{"compound": "ZnSnAsP", "space_group": "I212121", "system": "+3.6% uniaxial strain along [100]", "method": "HSE06 hybrid DFT", "theoretical E_g (direct) [eV]": 1.021, "harmonic mean of the directional hole effective masses [mₑ]": 0.156, "elastic strain energy [meV atom⁻¹]": 6.649, "uniaxial stress (tension positive) [GPa]": 2.625}
{"compound": "Bi2SeO6", "space_group": "#64", "method": "HSE06 hybrid DFT", "theoretical E_g (direct) [eV]": 1.897, "median of the optical transition energies [eV]": 7.661}
{"compound": "SrMoS4", "space_group": "#141", "system": "+3% isotropic strain within the (001) plane", "method": "GLLB-SC", "theoretical E_g (direct) [eV]": 2.327}
{"compound": "C18H4I4N4S4", "space_group": "#2", "system": "at 4 GPa", "method": "MS1", "theoretical E_g (direct) [eV]": 1.463}